Computed values

SnSi2Te6 in #15, temperature: 300, bands: hse06, carriers: holes, doping: 19 / AMSET without the carriers' screening of phonons (r²SCAN's bands fitted to HSE06's, with spin-orbit coupling) / μ_h (AMSET, 300 K) 104 cm2/V·s / hole drift mobility along the second-best axis at T = 300 K from AMSET 79 cm2/V·s / relative contribution of polar optical phonons to hole scattering in the pure crystal at 300 K 97 % / inverse hole lifetime due to polar phonons in the impurity-free crystal at 300 K 39.6 per ps / μ_h (p = 10¹⁹ cm⁻³, 300 K, AMSET) 66 cm2/V·s / AMSET electrical conductivity at 300 K for a hole concentration of 10¹⁹ cm⁻³ 106 S/cm
Cu2CdO4 in #88 / AMSET without the carriers' screening of phonons (r²SCAN's bands fitted to HSE06's, with spin-orbit coupling) / μ_h (AMSET, 300 K) 6 cm2/V·s / maximum p-type power factor at 300 K from AMSET 6.0 μW/(cm K²) / AMSET thermopower at 300 K for 10¹⁹ cm⁻³ hole doping 459 μV K⁻¹ / p-type zT_max at 300 K for an assumed κ_lat 0.16 / hole drift mobility along the second-best axis at T = 300 K from AMSET 5 cm2/V·s / inverse hole lifetime due to polar phonons in the impurity-free crystal at 300 K 69.1 per ps